DFT results

Task: estimate the HSE06-D3(BJ)//r2SCAN+rVV10 result for the etch step (*O)3Si(CH3) + HF(g) + NH3(g) → (*O)3SiF + CH4(g) + NH3(g) (HF replacing CH3, with NH3 as the proton's relay) on a-SiO₂ with a surface Si-CH₃ concentration of 4.1 × 10¹⁴ cm⁻² (four-coordinate Si site, Si-O = 1.62/1.64/1.67 Å and Si-C = 1.85 Å in the initial state, 1.85 Å bond dissociates, 1.45 nm² periodic cell) (remark: may include the release of crowding strain; one patch of a glass that a learned potential made; one site of one small amorphous model).
Answer: calculated gap of the thin slab with its surface states (after the step, with any gaseous product gone) 7.05 eV, highest occupied level of the slab (after the step, with any gaseous product gone, relative to vacuum) -8.23 eV and lowest unoccupied level of the slab (after the step, with any gaseous product gone, relative to vacuum) -1.18 eV

Q: What does ωB97M-V//ωB97X-D3(BJ) give for the gas-phase dissociation ZnMe(OMe)⁺ → ZnMe⁺ + OCH3 (remark: not checked against measurements)?
A: The dissociation energy at 0 K is 1.87 eV.

Q: What does r2SCAN ΔSCF on r2SCAN+rVV10 geometries give for a surface Ga atom (bonded to 3 As, and to O of the adsorbate; 0.5 Å below the adsorbate-free surface's top heavy atom; one of 2 alike) beside intact adsorbed MoO2Cl2 on clean GaAs(110) slab (surface coverage 0.74 nm⁻²) (remark: its lab check passed, but had no case like this)?
A: The core-level Ga 2p3/2 binding-energy shift (relative to the substrate's own line) is 0.11 eV, the initial-state part of the Ga 2p3/2 shift (relative to the substrate's own line) is -0.19 eV and the final-state (screening) part of the Ga 2p3/2 shift (relative to the substrate's own line) is 0.30 eV.

Task: estimate the r²SCAN result for an interstitial Cu impurity in carbon-doped silicon oxide (SiCOH) with 2 CH3 per 3 Si (for q = 0, averaged over cells with only the lowest-energy site of each counted) (remark: this method missed its lab check; the glass is a bond-switching model).
Answer: distance from Cu to its nearest atom 1.67 Å